Simulation summary

1. clean Al(111), ordered monolayer of the thiol C12H10S (R-SH → RS* + ½ H2, R = biphenyl-4-yl), Γ = 3.63 molecules nm⁻², 1/cell: BEEF-vdW on rev-vdW-DF2 geometries (remark: not checked against measurements; a thicker slab binds a little more weakly) per-molecule reaction energy ΔEr (from the uncoated surface and gaseous reactant, ΔEr < 0 favorable) -1.40 eV